DFT results

compound	space group	theory	E_mix (ref. Hg₄SSeTe₂ and Zn₄SSeTe₂, both I-42m) [meV/atom]
Hg₂SSeTe₂Zn₂	#42	vdW-DF3-opt1	12.83
Hg₃SSeTe₂Zn	#8	AM05	3.608